DFT results

Within r²SCAN+D3(BJ), 1T-silicon ditelluride (P-3m1) (+3% uniaxial strain along [11-20]) is found to have an electronic density of states near the Fermi level (within about 0.2 eV) of 0.377 states/eV per atom, an average electron speed at the Fermi level of 5.055 10⁵ m/s, a strain energy per atom of 3.085 meV atom⁻¹ and a tension-positive uniaxial stress of 1.280 GPa.